Simulation summary

PBEsol run on Be2Sn2PAs3 (C2), under biaxial strain of -1.5% in the (001) plane finished: lowest optical phonon at the zone centre (negative if imaginary) = 77.50 cm⁻¹
MACE-MPA-0 (machine-learned potential) run on Ti4RhAu (P4/mmm) finished: elastic constant C44 = 92.79 GPa, Poisson's ratio (Hill average) = 0.323, longitudinal speed of sound in a polycrystal = 5.464 km/s, transverse speed of sound in a polycrystal = 2.794 km/s, elastic Debye temperature = 367.9 K
PBEsol run on InAlSe2 (C2/c) finished: volume = 25.2 Å³/atom
ωB97X run on NBrCl (P-1), under biaxial strain of +2.4% in the (100) plane finished: computed smallest direct gap = 8.197 eV